Calculated properties

[DD-RSH-CAM] silicon carbodiimide nitride (space group Aea2, No. 41), B at the N position (BN), lattice site of multiplicity 8 and Wyckoff letter b, bonded to 1 C, bond lengths averaging 1.21 Å: ZPL energy for hole capture by the 0 charge state = 3.85 eV, relaxation energy for hole capture in charge state 0 = 2.39 eV, mean phonon energy ħω for hole capture at q = 0 = 70 meV, S (Huang–Rhys, lower bound) for h⁺ capture at q = 0 = 34.0, classical hole capture barrier (q = 0) = 0.22 eV, PL peak position for radiative hole capture by the 0 charge state = 1.46 eV
[optB88-vdW//rev-vdW-DF2] scission of a ring bond in cyclo[C(CHC)CCHCHCH]*, yielding CCHCHCHCCHC*, on Rh(211) (remark: not checked against measurements): reaction energy at infinite separation of the adsorbed species = -0.23 eV
[r²SCAN with spin–orbit coupling + Boltzmann transport with a constant mean free path] LuCu₄Al₈ (space group I4/mmm, No. 139), r2SCAN-optimized geometry (remark: the same calculation in r2SCAN missed its lab check): single-band carrier concentration at 295 K from the absolute value of the mean RH = 7.42 ×10²² cm⁻³, Hall mobility per nm of mean free path at 295 K = 0.492 cm² V⁻¹ s⁻¹
[rev-vdW-DF2] Si2H6 adsorbed on Si-terminated tetragonal WSi2(112): change in zero-point energy upon adsorption = 0.02 eV, net charge of the adsorbed species by Bader analysis = -0.05 e, adsorption-induced work function shift Δφ for a surface area of 1.24 nm² per adsorbate = -0.02 eV, highest adsorbate normal-mode frequency (harmonic approximation) = 2148 cm-1
[PBEsol ΔSCF on r²SCAN+rVV10 geometries] adsorbate-free Si(100) with buckled Si-Si dimers in a p(2×2) arrangement, W atom (in C5O5W; bonded to 5 C, and to Si of the surface) of reacted W(CO)6 (split into C5O5W (on Si) and CO (on Si)), areal coverage of 0.85 per square nanometer (remark: its lab check passed, but had no case like this; its calibration, in a metal, may not carry over; other products may be lower; less sure for a transition metal in a compound): tungsten 4f7/2 ionisation energy referred to the adsorbate-free surface's vacuum level after calibration against a single measured line = 36.48 eV
[r²SCAN+rVV10] bare, unpassivated (100) MgO, Cl atom (bonded to Hf, and to Mg of the surface; one of 4 alike) of intact adsorbed HfCl4, areal coverage of 0.71 per square nanometer (remark: a bond of the surface opens): d(Cl–Hf) = 2.42 Å, adsorbate–surface Cl–Mg bond length = 2.73 Å, height relative to the topmost heavy atom of the surface before adsorption = 2.8 Å
[LC-ωPBE-D3(BJ)/SMD//B3LYP-D4] cleavage of the Si–Ge bond by HF in water for the Si(GeH₃)₃-GeH₃ cluster model of SiGe, 3 extra explicit H2O, [etchant] = 1 M, associative pathway (remark: this method missed its lab check; rough, as its top isn't a saddle; ωB97M-V's barriers for Ge and SiGe are far above those from measured etch rates): effective activation Gibbs energy at 25 °C (maximum rise above the lowest preceding minimum, reactants included) = 144.1 kJ/mol, log10 of the per-bond transition state theory rate in s⁻¹ at 25 °C in 1 M etchant = -12.4
[r²SCAN+rVV10] polar Pca2₁ phase of HfO₂ with 12.5 cat.% Sn, cell and ions relaxed to zero stress, single Hf₂₈Sn₄O₆₄ SQS cell: mean static relative permittivity at constant strain = 20.9, low-frequency dielectric constant along [100], the long axis, at constant strain = 18.1, ε22^S (static) = 22.3, clamped static relative permittivity along the polar axis c = 22.4
[DFT-r2SCAN] zinc-blende gallium phosphide (space group F4̄3m, No. 216), C interstitial defect (Cᵢ): Bader charge of the C atom in charge state +1 = -1.84 e, Bader charge of the C atom in charge state -1 = -1.56 e, Bader charge of the C atom in charge state -2 = -1.72 e
[ωB97M-V//r²SCAN+rVV10 with a CCSD(T) cluster correction] α-cristobalite SiO2(101) with 4.9 single silanols per nm², reaction O-AlMeCl* + H2O + H2O → O-AlCl(OH)* + CH4 + H2O (co-reactant's ligand exchange; following O-H* + AlMe2Cl → O-AlMeCl* + CH4; the grafted Al is bonded to one O and one OH of the surface), 1.63 nm² cell (remark: not checked against measurements): energy of co-adsorbing both molecules ahead of reaction (negative when bound) = -1.58 eV, reaction energy ΔE, separated reactants → separated products = -0.67 eV, reaction energy from separated reactants to adsorbed products, before desorption = -2.36 eV, E_des (both gaseous products together) = 1.69 eV
[LAK on r²SCAN geometries] amorphous mixed oxide of indium, gallium and zinc in the atomic proportions 3:1:2, O atom (of a hydroxyl; neighbours In at 2.16 Å (which has 6 O), In at 2.17 Å (6 O), Zn at 2.25 Å (5 O); H at 0.981 Å; 0.98 Å from the defect) at interstitial H (charge -1; as a hydroxyl; nearest metals Zn at 2.2 Å, In at 2.5 Å, In at 2.7 Å, Ga at 3.3 Å and Ga at 3.3 Å) (remark: such values missed their lab check; a learned potential made the glass; the structure isn't a minimum in HSE06; it may ionize in a larger cell; metals trap two of the electrons, and in HSE06 such forms are almost never as stable as charge +1; includes a lasting rearrangement of the glass): ¹⁷O quadrupole coupling constant (C_Q) = -5.75 MHz, EFG tensor asymmetry = 0.57
[RPBE ΔSCF on r²SCAN+rVV10 geometries] Mo(110) with half a monolayer of O adsorbed at three-fold hollows in a (2×1) pattern, C atom (bonded to 3 H and C; one of 3 alike) of intact adsorbed tBuCOOH, areal coverage of 0.89 per square nanometer (remark: not checked against measurements; the hole is probably overscreened in this small cell; a charge-transfer final state, so the main line may lie higher): core-level C 1s binding-energy shift (relative to C bonded to 3 H and C in gaseous tBuCOOH, after adding the adsorbate-free surface's work function) = -0.11 eV